According to r2SCAN, a vacant O site with NH introduced, near the interface of amorphous La2O3 on amorphous SiO2 (0.5 Å into the amorphous La2O3 from interface 1) (remark: one site in one model; one charge is only metastable; the glass itself may hold the carrier; the same calculation in HSE06 missed its lab check) has a transition level above valence band of amorphous La2O3 (0/-1) of 4.22 eV.